Simulation summary

Task: estimate the r2SCAN meta-GGA result for LaBi6O4(PO4)4 [P-1].
Answer: shear modulus 39.8 GPa, Young's modulus 101 GPa, Poisson ratio 0.26, density 7.06 g/cm³, hydrostatic bulk modulus 70.0 GPa and universal anisotropy index 0.53

Q: What does r²SCAN+rVV10 give for CsKGeTe3 [P-1]?
A: The mean Bader basin volume (Cs) is 40.8 Å³, the mean Bader basin volume (K) is 24.1 Å³, the mean Bader basin volume (Ge) is 20.8 Å³ and the mean Bader basin volume (Te) is 53.3 Å³.

Task: estimate the r²SCAN+U result for MgCrF6 [P312].
Answer: energy above hull 21 meV/atom and density 3.54 g/cm³

Q: What does r2SCAN meta-GGA give for Ti2Ta2C3 [C2/m] (remark: metallic, and in good metals electrons carry most of the heat)?
A: The bulk over shear modulus is 1.65, the longitudinal sound speed is 6.57 km/s, the transverse sound speed is 3.81 km/s, the mean sound speed is 4.23 km/s, the Debye temperature is 551 K and the minimum lattice thermal conductivity is 1.5 W/(m K).

Task: estimate the r2SCAN meta-GGA result for La6CoIn2Ga [R-3].
Answer: field gradient Vzz (La) -9.34 ×10²¹ V/m², field gradient's asymmetry (La) 0.06, quadrupole coupling size (La) 46.5 MHz, highest NQR line (La) 9.96 MHz, field gradient Vzz (Co) 0.55 ×10²¹ V/m² and field gradient's asymmetry (Co) 0.86

Task: estimate the r2SCAN meta-GGA result for CsMgInF6 [Imma].
Answer: hole mass (along a) 4.5 m_e, hole mass (along b) 21 m_e and hole mass (along c) 23 m_e

Task: estimate the r²SCAN+rVV10 result for SrYAuTe3 [Cmcm].
Answer: energy of formation -1.38 eV/atom

Task: estimate the HSE06 hybrid DFT result for ScPSe4 [C2/m].
Answer: theoretical band gap 1.51 eV